Compound	System	Functional	Remark	Result
reaction RuO(chd)* → Ru(chd)* + O* on Ru(10-15)	chd: 1,3-cyclohexadiene	r2SCAN+rVV10//rev-vdW-DF2	the same calculation in rev-vdW-DF2 missed its lab check	activation energy from the adsorbed reactant 0.77 eV
cyclo[C(CHCH<sub>3</sub>)CHCHCHCH]* → cyclo[C(CHCH<sub>2</sub>)CHCHCHCH]* + H* on Mo(110)	-	rev-vdW-DF2	this method missed its lab check	activation energy from the adsorbed reactant 0.33 eV; transition-state energy referenced to the vapour-phase reactant -3.38 eV
*CH<sub>3</sub>CH<sub>2</sub>C(O)CHCHC → *CH<sub>3</sub>CHC(O)CHCHC + *H over Rh(211)	-	optB88-vdW//rev-vdW-DF2	the same calculation in rev-vdW-DF2 missed its lab check	activation energy from the adsorbed reactant 0.59 eV
reaction C2H2* → 2 CH* on Al-terminated γ-TiAl(110)	-	r2SCAN+rVV10//rev-vdW-DF2	the same calculation in rev-vdW-DF2 missed its lab check; the slab's lower magnetic state isn't used	activation energy from the adsorbed reactant 0.35 eV; transition-state energy referenced to the vapour-phase reactant -2.50 eV